Relaxed structures from a DFT study of Rh on Ag's site at the 1/2⟨110⟩ edge dislocation in Ag (Fm-3m)

They can include metastable forms and reference structures, such as a clean host or a free molecule. Learned potentials proposed many of the starting structures, and made any amorphous part.

The defect in the perfect supercell (Ag287Rh), relaxed in PBEsol with the first 48 atoms held:
288
Lattice="22.9323 0 0 11.4661 21.0646 0 0 0 9.93" pbc="T T T"
Ag 5.733 7.022 0
Ag 8.6 7.022 0
Ag 11.466 7.022 0
Ag 14.333 7.022 0
Ag 10.033 2.341 0.828
Ag 18.633 9.362 0.828
Ag 21.499 9.362 0.828
Ag 24.366 9.362 0.828
Ag 21.499 16.384 0.828
Ag 8.6 4.681 1.655
Ag 11.466 4.681 1.655
Ag 20.066 11.703 1.655
Ag 22.932 11.703 1.655
Ag 10.033 0 2.483
Ag 7.166 7.022 2.483
Ag 10.033 7.022 2.483
Ag 12.899 7.022 2.483
Ag 21.499 14.043 2.483
Ag 17.199 9.362 3.31
Ag 20.066 9.362 3.31
Ag 22.932 9.362 3.31
Ag 25.799 9.362 3.31
Ag 10.033 4.681 4.138
Ag 21.499 11.703 4.138
Ag 5.733 7.022 4.965
Ag 8.6 7.022 4.965
Ag 11.466 7.022 4.965
Ag 14.333 7.022 4.965
Ag 10.033 2.341 5.793
Ag 18.633 9.362 5.793
Ag 21.499 9.362 5.793
Ag 24.366 9.362 5.793
Ag 21.499 16.384 5.793
Ag 8.6 4.681 6.62
Ag 11.466 4.681 6.62
Ag 20.066 11.703 6.62
Ag 22.932 11.703 6.62
Ag 10.033 0 7.448
Ag 7.166 7.022 7.448
Ag 10.033 7.022 7.448
Ag 12.899 7.022 7.448
Ag 21.499 14.043 7.448
Ag 17.199 9.362 8.275
Ag 20.066 9.362 8.275
Ag 22.932 9.362 8.275
Ag 25.799 9.362 8.275
Ag 10.033 4.681 9.103
Ag 21.499 11.703 9.103
Ag 5.729 -0.001 0
Ag 8.599 -0.001 0
Ag 11.468 -0.001 0
Ag 14.339 -0.002 0
Ag 17.201 7.02 0.001
Ag 20.067 7.019 0.002
Ag 22.932 7.019 0.002
Ag 25.798 7.02 0
Ag 17.199 14.044 0.001
Ag 20.066 14.044 0
Ag 22.933 14.044 0
Ag 25.8 14.043 0
Ag 14.324 21.061 -0.001
Ag 28.675 21.06 0
Ag 1.427 2.329 0.829
Ag 4.297 2.339 0.828
Ag 7.165 2.34 0.828
Ag 12.901 2.339 0.827
Ag 15.768 2.338 0.828
Ag 18.64 2.328 0.829
Ag 21.5 2.33 0.832
Ag 7.166 9.364 0.826
Ag 10.033 9.365 0.826
Ag 12.899 9.364 0.826
Ag 15.767 9.361 0.827
Ag 27.232 9.361 0.828
Ag 10.033 16.411 0.805
Ag 12.901 16.384 0.826
Ag 15.764 16.385 0.827
Ag 18.631 16.385 0.828
Ag 24.368 16.384 0.829
Ag 27.235 16.384 0.827
Ag 30.098 16.382 0.828
Ag 11.45 18.724 1.632
Ag 31.549 18.724 1.633
Ag 2.865 4.678 1.655
Ag 5.732 4.68 1.655
Ag 14.333 4.68 1.655
Ag 17.201 4.677 1.656
Ag 20.067 4.676 1.658
Ag 22.932 4.676 1.659
Ag 8.599 11.707 1.652
Ag 11.466 11.706 1.652
Ag 14.334 11.703 1.653
Ag 17.199 11.704 1.655
Ag 25.799 11.703 1.655
Ag 28.665 11.703 1.654
Ag 14.321 18.723 1.654
Ag 17.194 18.724 1.655
Ag 20.064 18.724 1.655
Ag 22.934 18.724 1.655
Ag 25.805 18.724 1.655
Ag 28.677 18.721 1.654
Ag 4.293 -0.001 2.481
Ag 7.164 0 2.482
Ag 12.902 -0.001 2.482
Ag 21.499 0 2.494
Ag 4.299 7.021 2.483
Ag 15.766 7.02 2.483
Ag 18.633 7.019 2.484
Ag 21.5 7.019 2.484
Ag 24.366 7.02 2.484
Ag 12.9 14.045 2.479
Ag 15.765 14.045 2.483
Ag 18.632 14.044 2.483
Ag 24.366 14.044 2.483
Ag 27.233 14.044 2.483
Ag 30.099 14.044 2.48
Ag 10.033 14.054 2.471
Ag 12.891 21.06 2.484
Ag 27.239 21.061 2.482
Ag 30.107 21.059 2.485
Ag 2.864 2.339 3.31
Ag 5.731 2.34 3.31
Ag 8.599 2.34 3.31
Ag 11.467 2.34 3.31
Ag 14.335 2.339 3.31
Ag 17.202 2.338 3.31
Ag 20.067 2.337 3.317
Ag 22.932 2.338 3.317
Ag 5.733 9.363 3.31
Ag 8.6 9.364 3.309
Ag 11.466 9.364 3.309
Ag 14.332 9.363 3.31
Ag 11.465 16.387 3.299
Ag 14.329 16.386 3.31
Ag 17.196 16.385 3.312
Ag 20.065 16.384 3.311
Ag 22.934 16.384 3.311
Ag 25.802 16.384 3.312
Ag 28.67 16.384 3.311
Ag 31.534 16.387 3.3
Ag 4.299 4.681 4.138
Ag 7.166 4.681 4.138
Ag 12.9 4.681 4.137
Ag 15.767 4.68 4.138
Ag 18.634 4.679 4.14
Ag 21.499 4.677 4.143
Ag 24.365 4.68 4.14
Ag 7.167 11.704 4.136
Ag 10.033 11.707 4.133
Ag 12.899 11.706 4.135
Ag 15.765 11.704 4.137
Ag 18.632 11.703 4.138
Ag 24.366 11.703 4.138
Ag 27.233 11.703 4.138
Ag 12.886 18.725 4.138
Ag 15.759 18.725 4.137
Ag 18.63 18.724 4.138
Ag 21.499 18.724 4.138
Ag 24.368 18.724 4.138
Ag 27.239 18.724 4.139
Ag 30.112 18.724 4.138
Ag 32.965 18.724 4.138
Ag 2.862 0 4.965
Ag 5.73 0 4.964
Ag 8.598 0 4.965
Ag 11.467 0 4.965
Ag 14.336 -0.001 4.964
Ag 17.2 7.021 4.965
Ag 20.066 7.02 4.967
Ag 22.933 7.02 4.967
Ag 25.799 7.022 4.965
Ag 8.6 14.046 4.959
Ag 11.465 14.047 4.959
Ag 14.33 14.046 4.965
Ag 17.197 14.045 4.966
Ag 20.065 14.044 4.966
Ag 22.933 14.044 4.966
Ag 25.801 14.044 4.965
Ag 28.668 14.045 4.965
Ag 11.464 21.061 4.976
Ag 28.669 21.062 4.966
Ag 31.534 21.061 4.977
Ag 1.433 2.34 5.796
Ag 4.299 2.34 5.793
Ag 7.166 2.34 5.793
Ag 12.9 2.34 5.792
Ag 15.767 2.339 5.793
Ag 18.632 2.339 5.797
Ag 21.499 2.33 5.805
Ag 7.167 9.364 5.792
Ag 10.033 9.365 5.791
Ag 12.898 9.365 5.792
Ag 15.765 9.364 5.792
Ag 27.233 9.363 5.792
Ag 10.033 16.384 5.782
Ag 12.891 16.389 5.792
Ag 15.759 16.387 5.794
Ag 18.63 16.385 5.794
Ag 24.368 16.384 5.794
Ag 27.239 16.385 5.794
Ag 30.107 16.388 5.792
Ag 2.867 4.681 6.622
Ag 5.733 4.681 6.62
Ag 14.333 4.681 6.62
Ag 17.198 4.681 6.622
Ag 20.066 4.678 6.624
Ag 22.933 4.677 6.624
Ag 8.6 11.708 6.617
Ag 11.465 11.708 6.617
Ag 14.331 11.707 6.62
Ag 17.198 11.704 6.62
Ag 25.8 11.704 6.62
Ag 28.667 11.706 6.62
Ag 11.449 18.725 6.644
Ag 14.321 18.728 6.622
Ag 17.193 18.725 6.621
Ag 20.064 18.724 6.621
Ag 22.934 18.724 6.621
Ag 25.805 18.724 6.621
Ag 28.677 18.726 6.622
Ag 31.548 18.724 6.644
Ag 1.434 0.002 7.448
Ag 4.297 0 7.449
Ag 7.164 -0.001 7.447
Ag 12.901 -0.001 7.448
Ag 15.768 -0.001 7.449
Ag 18.631 0 7.45
Ag 4.301 7.023 7.447
Ag 15.765 7.023 7.448
Ag 18.633 7.02 7.449
Ag 21.499 7.019 7.449
Ag 24.366 7.02 7.449
Ag 15.764 14.046 7.448
Ag 18.631 14.045 7.449
Ag 24.367 14.044 7.448
Ag 27.235 14.045 7.448
Ag 10.032 14.054 7.444
Ag 12.892 14.056 7.447
Ag 30.105 14.055 7.447
Ag 32.966 21.037 7.471
Ag 2.865 2.34 8.278
Ag 5.732 2.341 8.275
Ag 8.599 2.34 8.275
Ag 11.466 2.34 8.275
Ag 14.333 2.34 8.275
Ag 17.2 2.339 8.278
Ag 20.068 2.33 8.28
Ag 22.931 2.33 8.28
Ag 5.734 9.364 8.275
Ag 8.6 9.365 8.274
Ag 11.465 9.365 8.274
Ag 14.331 9.365 8.275
Ag 11.448 16.41 8.278
Ag 14.323 16.389 8.276
Ag 17.194 16.386 8.275
Ag 20.064 16.384 8.276
Ag 22.933 16.384 8.276
Ag 25.803 16.385 8.276
Ag 28.675 16.388 8.277
Ag 31.547 16.411 8.279
Ag 4.299 4.681 9.103
Ag 7.166 4.682 9.103
Ag 12.9 4.681 9.102
Ag 15.766 4.68 9.104
Ag 18.634 4.676 9.105
Ag 21.5 4.675 9.106
Ag 24.364 4.676 9.105
Ag 7.168 11.708 9.101
Ag 10.032 11.709 9.1
Ag 12.898 11.708 9.1
Ag 15.766 11.704 9.102
Ag 18.632 11.702 9.103
Ag 24.366 11.702 9.103
Ag 27.233 11.703 9.102
Ag 12.867 18.724 9.102
Ag 15.751 18.725 9.102
Ag 18.628 18.724 9.103
Ag 21.499 18.724 9.103
Ag 24.371 18.724 9.103
Ag 27.247 18.724 9.103
Ag 30.131 18.725 9.104
Rh 32.965 18.725 9.103
Ag 14.332 14.045 9.928
Ag 28.667 14.044 9.928
Ag 8.601 14.054 9.926
Ag 11.465 14.053 9.926
Ag 11.452 21.038 9.927
Ag 31.55 21.039 9.928
